Computed values

- (NO2)OsF6 in Cmmm, orthorhombic: r2SCAN+rVV10 shifted to the HSE06 gap refractive index in the long-wavelength limit 1.66, high-frequency dielectric constant 2.75, real part of the complex refractive index at 589 nm 1.68, zero-frequency electronic birefringence Δn(0) 0.249, refractive-index anisotropy at 589 nm 0.264, V-number 35
- Cr2Ti3V(PO4)6 in P1, triclinic: r2SCAN+U shifted to the HSE06 gap refractive index in the long-wavelength limit 1.87, high-frequency dielectric constant 3.50, real part of the complex refractive index at 589 nm 1.76, zero-frequency electronic birefringence Δn(0) 0.151, refractive-index anisotropy at 589 nm 0.094, photon energy at which the direct absorption coefficient reaches 1 μm⁻¹ 1.64 eV
- scandium orthoarsenate in Cmcm, orthorhombic: r2SCAN shifted to the HSE06 gap refractive index in the long-wavelength limit 1.81, high-frequency dielectric constant 3.26, real part of the complex refractive index at 589 nm 1.83, zero-frequency electronic birefringence Δn(0) 0.084, refractive-index anisotropy at 589 nm 0.090, V-number 47
- C12H8Cu3N14O6 in P-1, triclinic: r2SCAN+rVV10 shifted to the HSE06 gap refractive index in the long-wavelength limit 1.88, high-frequency dielectric constant 3.53, real part of the complex refractive index at 589 nm 1.95, zero-frequency electronic birefringence Δn(0) 0.420, refractive-index anisotropy at 589 nm 0.481, V-number 15
- barium hexafluorohafnate in R-3m, rhombohedral: r2SCAN shifted to the HSE06 gap refractive index in the long-wavelength limit 1.52, high-frequency dielectric constant 2.32, real part of the complex refractive index at 589 nm 1.53, zero-frequency electronic birefringence Δn(0) 0.025, refractive-index anisotropy at 589 nm 0.026, V-number 93
- Li2PbCuF8 in Cmmm: r2SCAN shifted to the HSE06 gap refractive index in the long-wavelength limit 1.54, high-frequency dielectric constant 2.38, real part of the complex refractive index at 589 nm 1.56, zero-frequency electronic birefringence Δn(0) 0.084, refractive-index anisotropy at 589 nm 0.091, V-number 43
- eldfellite (sodium ferric sulfate): r2SCAN+U shifted to the HSE06 gap refractive index in the long-wavelength limit 1.71, high-frequency dielectric constant 2.94, real part of the complex refractive index at 589 nm 1.76, zero-frequency electronic birefringence Δn(0) 0.014, refractive-index anisotropy at 589 nm 0.024, V-number 19
- haidingerite (CaHAsO4·H2O): r2SCAN+rVV10 shifted to the HSE06 gap refractive index in the long-wavelength limit 1.63, high-frequency dielectric constant 2.67, real part of the complex refractive index at 589 nm 1.65, zero-frequency electronic birefringence Δn(0) 0.035, refractive-index anisotropy at 589 nm 0.036, V-number 62 [expt.: refractive index 1.602 (haidingerite, at 589 nm, single value)]